{"compound": "FeCo(001) surface", "space_group": "Imma", "system": "4.0 Å slab", "method": "LDA", "density of states within about 0.2 eV of the Fermi level [states/eV per atom]": 0.820, "spin polarisation near the Fermi level [%]": -52.68, "largest spin moment on one atom [μB]": 2.834}
{"compound": "Mo2W3(100) surface", "space_group": "C2/m", "system": "10.6 Å slab", "method": "PBE", "density of states within about 0.2 eV of the Fermi level [states/eV per atom]": 0.714}
{"compound": "MoTi3Si2C6(100) surface", "space_group": "C2", "system": "4.8 Å slab", "method": "r2SCAN+D3(BJ)", "density of states within about 0.2 eV of the Fermi level [states/eV per atom]": 0.268}
{"compound": "Ru2NbTi", "space_group": "P4/mmm", "method": "PBEsol", "density of states within about 0.2 eV of the Fermi level [states/eV per atom]": 0.753, "mean Fermi velocity [10⁵ m/s]": 3.533}